Calculations on the point defect Lu(Hf) in monoclinic hafnium oxide (charge 0, spin 1/2, about C1 symmetry, nucleus: O with 3 Hf at 2.04 to 2.20 Å, 2.69 Å from the atom with the most spin) with HSE06 (remark: a lower, rearranged state exists) yield an isotropic ¹⁷O hyperfine coupling a of -11.6 MHz, an axial ¹⁷O hyperfine coupling b (A∥ = a + 2b) of -10.9 MHz, a quadrupole coupling eQVzz/h of ¹⁷O of -1.71 MHz, a field-gradient asymmetry η of 0.85, a net spin on the atom (in its Voronoi cell) of 0.062 electrons and a net s spin on the atom (in its PAW sphere) of 0.002 electrons.
With r2SCAN on HSE06 geometries, we obtain for the (Ga(Al)–Ga(Al)) defect complex in α-alumina (charge +1, spin 1/2, about C1 symmetry, nucleus: O with 2 Al at 1.86 to 1.91 Å and 1 Ga at 2.15 Å, with the most spin) (remark: in a test radical the isotropic part was over 25% off the all-electron value) an isotropic ¹⁷O hyperfine coupling a of -74.7 MHz and an axial ¹⁷O hyperfine coupling b (A∥ = a + 2b) of -87.0 MHz.